formula	space group	case	method	remark	result
HF adsorbed on GaN(0001), with H on three in four of the top Ga atoms	-	coverage 0.95 × 10¹⁴ cm⁻², molecular state	r2SCAN+rVV10	the slab has an unscreened polarization field	net atoms-in-molecules (Bader) charge on the adsorbate -0.06 e; E_vac(after adsorption) − E_vac(before adsorption) -0.15 eV
the gas-phase dissociative electron attachment e⁻ + ZrCl3Br → ZrCl3 + Br⁻	-	-	r2SCAN-D4//ωB97X-D3(BJ)	not checked against measurements	thermodynamic threshold energy at 0 K 0.97 eV
RhAl	Pm-3m	free-standing 1.05 nm thick (110) film, 5 atomic layers, with 8 H atoms/nm² adsorbed in an ordered layer on the top face, 300 K, current along [1-10]	PBEsol on rescaled r2SCAN geometries	not checked against measurements	width-normalised ballistic conductance for a chemical potential shift of -0.2 eV 6.10 G₀/nm; width-normalised ballistic conductance for a chemical potential shift of -0.1 eV 5.88 G₀/nm; width-normalised ballistic conductance for a chemical potential shift of +0.1 eV 4.99 G₀/nm; width-normalised ballistic conductance for a chemical potential shift of +0.2 eV 5.28 G₀/nm
O-deficient, Al-doped monoclinic HfO2 (P21/c), 6.25% of cation sites holding Al and 1.56% of O sites empty for charge neutrality	-	ε_xx = ε_yy = -1% referred to the polar phase's (001) plane, this phase's own lowest-energy orientation, one SQS realization, Hf30Al2O63	GGA-PBEsol	not checked against measurements	film energy relative to the polar orthorhombic phase (Pca2_1) film -45.5 meV per formula unit
CH2CHNH* on Al/Ni-terminated NiAl(110)	-	-	rev-vdW-DF2	-	shortest C–Ni bond length between adsorbate and surface 2.03 angstrom; shortest N–Al bond length between adsorbate and surface 1.93 angstrom; shortest N–Ni bond length between adsorbate and surface 2.04 angstrom; maximum C-H bond length within the adsorbate 1.10 angstrom; internal C-C bond length of the adsorbate 1.42 angstrom; r(C–N) within the adsorbate 1.44 angstrom
Mo(110): AlH2(N(CH3)3)* -> AlH(N(CH3)3)* + H*	-	-	rev-vdW-DF2	this method missed its lab check; no saddle, as the path falls straight to the products; further bonds break past the saddle	top of the proposed energy profile, referenced to the adsorbed reactant 0.02 eV
splitting of CH2C(O)CHCO* into co-products CH2C(CH)O* and CO* on the (0001) face of ruthenium	-	-	harmonic transition-state theory on RPBE//rev-vdW-DF2	-	base-10 logarithm of the forward reaction rate constant in s⁻¹ at 200 °C 6.4; base-10 logarithm of the forward reaction rate constant in s⁻¹ at 300 °C 7.7; base-10 logarithm of the forward reaction rate constant in s⁻¹ at 400 °C 8.7; log10 of the reverse rate constant in s⁻¹ at 300 °C, per site at unit coverages 2.4
amorphous Ga-Zn oxide (Ga:Zn = 1:1)	-	Zn atom (bonded to 4 O; 3.78 Å from the defect) at interstitial H (charge -1; as H on metal; nearest metals Zn at 1.7 Å, Zn at 1.8 Å, Ga at 2.5 Å, Zn at 3.1 Å and Ga at 3.3 Å)	r²SCAN	such values missed their lab check; a learned potential made the glass; usually not the lowest form at this charge	⁶⁷Zn quadrupole coupling constant (C_Q) 13.3 MHz; electric field gradient asymmetry parameter 0.46
amorphous Al2O3 with 7.2 OH per 100 Å² of surface	-	reaction O-H* + MoO2Cl2 → O-MoO2Cl* + HCl at a full inhibitor layer of butyltrihydroxysilane (bound by Si(nBu)(OH)3 + OH* → SiC4H11O3* + H2O; 3.6 per nm²), less one molecule per cell,, in-plane cell area 1.11 nm², pressure of the gas 10 Pa	transition-state theory on rev-vdW-DF2//r2SCAN+rVV10	not checked against measurements; an unconfirmed saddle; one patch of a glass that a learned potential made; the slab has a lower form; with estimated vibrations	Arrhenius parameter E_a for the rate constant from the adsorbed state at 400 °C 0.24 eV; log10 of the forward rate constant from the adsorbed state (s⁻¹) at 400 °C 11.4; log10 of the reverse rate constant in s⁻¹ at 400 °C 12.0; log10 γ (γ = reaction probability per collision) at 400 °C -0.8
gas-phase reaction Bi(OEt)3 → Bi(OH)(OEt)2 + C2H4	-	-	transition-state theory on PBE0-D3(BJ)	not checked against measurements	log10 of the HPL rate constant k∞ in s⁻¹ at 200 °C -13.8; log10 of the HPL rate constant k∞ in s⁻¹ at 300 °C -9.0; log10 of the HPL rate constant k∞ in s⁻¹ at 400 °C -5.6
gas-phase reaction iPr-dad → CH3CH(CH3)NCHCHNH + CH3CHCH2	-	iPr-dad: 1,4-diisopropyl-1,4-diazabutadiene	ωB97M-V//PBE0-D3(BJ)	not checked against measurements	reaction enthalpy at 298 K 92.3 kJ/mol
amorphous Ga2O3	-	O atom (bonded to 3 Ga; 2.98 Å from the defect) at interstitial H (charge +1; as a hydroxyl; nearest metals Ga at 2.5 Å, Ga at 2.6 Å, Ga at 2.9 Å, Ga at 3.0 Å and Ga at 3.3 Å)	r²SCAN	not checked against measurements; a learned potential made the glass; without the cell's charged background, about 0.2 eV higher per unit of positive charge; with the core hole its sign may differ	initial-state O 1s core-level binding energy shift relative to the O average in the defect-free film -0.08 eV; initial-state O 1s core-level binding energy shift relative to the same atom in the defect-free structure 0.39 eV
six-coordinated surface site of GaF3(01-12)	-	reaction Ga* + 3 F* + SiCl4(g) → Ga vacancy + GaF2Cl(g) + SiFCl3(g) at a top Ga atom (originally bonded to 6 F), 2.01 nm² surface cell	rev-vdW-DF2//r2SCAN+rVV10	r2SCAN+rVV10 missed its lab check on which materials etch	overall reaction energy, normalized per atom removed 2.74 eV
the gas-phase dissociative electron attachment e⁻ + Ga(CH2Ph)Cl2 → GaCl2⁻ + CH2Ph	-	-	B2GP-PLYP-D3(BJ)//ωB97X-D3(BJ)	not checked against measurements; spin-contaminated	thermodynamic threshold energy at 0 K -0.19 eV
F-terminated Si(100)-(2×1) (one F per dimer atom)	-	etch step (*Ge)(*Si)SiF2 + F2(g) → (*Ge)SiF3 + *SiF (F2 breaking the Si-Si back bond; once the site has reacted with 1 F2; Ge in place of one of the site's Si neighbours), 1.18 nm² surface cell	HSE06-D3(BJ)//r2SCAN+rVV10	not checked against measurements	product energy minus the sum of the isolated reactant energies -7.16 eV; reaction energy from separated reactants to product at the most favorable site found -7.53 eV
gaseous Ir(CH3O)(chd)	-	chd: 1,3-cyclohexadiene	ωB97X-D3(BJ)	-	dipole moment μ 1.86 D